First-principles data

## LiBiF₆ (space group No. 148)
HSE06+D3 results
theoretical E_g (direct): 4.87 eV
theoretical band gap including spin-orbit coupling: 4.88 eV
crystal density: 5.47 g/cm³
energy above the lowest-energy combination of other phases: 52 meV per atom

## MnNi₃Pt₄ (space group No. 139)
r²SCAN results
crystal density: 15.55 g/cm³
energy above the lowest-energy combination of other phases: 16 meV per atom
atomization energy per atom: 5.27 eV per atom
D(E_F): 0.82 per eV per atom

## CaLuAlO₄ (space group No. 62)
HSE06 results
theoretical bandgap energy: 5.63 eV

## Hf₂ZrNi₂ (203̄) (space group No. 12), spin polarisation off
r²SCAN results
surface energy σ: 2.01 J/m²

## CdGa39N40 (space group I-4)
r²SCAN results
cell volume per atom: 11.5 A^3/atom

## RbCdBr₃ (space group No. 62), Se substituting for Br (SeBr)
r2SCAN+rVV10, against HSE06's band edges results
donor ionisation energy (E_C − E_D): 3.01 eV
dopant acceptor level above the VBM: 1.53 eV
ionisation energy of the defect's deepest level with respect to the closer band edge: 1.53 eV

## Bi₅Ru₂O₁₂ (space group No. 12)
HSE06 results
theoretical E_g (direct): 1.61 eV

## MnTa₃S₆ (space group No. 182), elements: metals
r2SCAN+rVV10 results
lowest antisite pair formation energy: 2.39 eV

## SmPt4In (space group F-43m), (210) surface
r²SCAN results
surface energy σ: 1.41 J/m²

## Pd₆In₂B (101̄1) (space group No. 186)
GGA-PBEsol results
surface energy σ: 1.49 J/m²

## Cs₂Ti₂O₅ (space group No. 12)
HSE06 results
theoretical E_g (direct): 5.17 eV
theoretical band gap including spin-orbit coupling: 5.17 eV

## MgUHf22O24N16 (space group Pm), gap: own, wavelength: 589, thickness: 500
r2SCAN with independent particles and r2SCANh's gap, at 589 nm results
index of refraction at λ = 589 nm (if hν is below the direct bandgap): 2.28
double refraction at 589 nm (if that is longer than the direct-gap wavelength): 0.188

## Ca₆HfO₈ (space group No. 69)
HSE06 results
net magnetization: 0.00 μB/atom

## KCaAs (space group No. 129)
r²SCAN results
formation enthalpy: -1.04 eV per atom

## Sr₃PtHf₂O₉ (space group No. 63)
r²SCAN results
crystal density: 8.08 g/cm³
energy above the lowest-energy combination of other phases: 106 meV per atom
atomization energy per atom: 6.21 eV per atom

## TaNiPd₂ (space group No. 139), compare: mixture
BEEF-vdW results
DFT formation energy E_form (BEEF-vdW): -0.366 eV per atom
Bayesian error estimate for the energy of formation (BEEF-vdW): 0.073 eV per atom
ensemble spread of the energy of decomposition into competing phases: 17 meV per atom
fraction of the ensemble in which it is lower in energy than the mixture of competing phases: 2 %

## CaAg₃F₆ (space group No. 65)
r²SCAN results
remark: the magnetic order is undecided
net magnetization: 0.00 μB/atom

## Ta2MnAl3 (space group R-3m)
r²SCAN results
root mean square Fermi velocity: 2.29 10⁵ m/s
plasma frequency ω_p along a: 2.06 eV
plasma energy along the b direction: 2.06 eV
plasma frequency along the c axis: 2.23 eV

## Fe₂Cr₃O₁₂ (space group No. 148)
r2SCAN+U+rVV10 results
incompressibility: 29 GPa

## Al₂O (011̄2) (space group No. 164)
r2SCAN+rVV10 results
surface energy σ: 1.16 J/m²

## Ba3Nb2O6N (space group I4/mmm)
r²SCAN results
incompressibility: 143 GPa

## PdO₂ (space group No. 58)
r2SCAN+rVV10 results
formation enthalpy: -0.51 eV per atom

## Nb4Fe5Ni2Si (space group C2/m)
r²SCAN results
maximum local moment m_max: 2.44 Bohr magnetons
magnetization: 0.00 T
magnitude of the spin polarisation of the Fermi-level density of states: 0.00 %
magnetic energy difference ΔE = E_other − E_FM (lowest-energy other order): -58 meV per magnetic atom

## Ba₆Mg₁₉In₄ (space group No. 12)
r²SCAN results
formation enthalpy: -0.21 eV per atom

## BSF (space group P3c1)
optB86b-vdW results
crystal density: 2.40 g/cm³
energy above the lowest-energy combination of other phases: 7 meV per atom

## Hf₄GeB₆ (space group No. 187)
r²SCAN results
formation enthalpy: -0.97 eV per atom

## LaBiAl₂O₆ (space group No. 36)
r²SCAN results
electron DOS mass: 1.98 m_0
hole DOS mass: 2.75 m_0
smallest splitting between the lowest and next conduction bands near the conduction band minimum: 0.00 eV
effective electron mass m_n* in the direction of lowest mass: 1.08 m_0
largest principal value of the conduction-band effective mass tensor: 1.27 m_0
energy separation between the CBM and the opposite-spin conduction band edge: 0.00 eV

## Sn₂W₃O₈ (space group No. 160)
HSEsol results
theoretical E_g (direct): 2.31 eV
theoretical band gap including spin-orbit coupling: 2.30 eV
crystal density: 7.52 g/cm³
energy above the lowest-energy combination of other phases: 25 meV per atom

## TlYO2 (space group R-3m)
r2SCAN+rVV10 results
formation enthalpy: -2.61 eV per atom

## PmCd₂F₇ (space group No. 194)
r2SCAN+rVV10 results
rigidity modulus: 40 GPa
elastic modulus (E): 108 GPa

## NbFe2 (space group Fd-3m)
r²SCAN results
net magnetization: 1.48 μB/atom

## CuVMo₃S₈ (space group No. 160)
r²SCAN results
cell volume per atom: 17.6 A^3/atom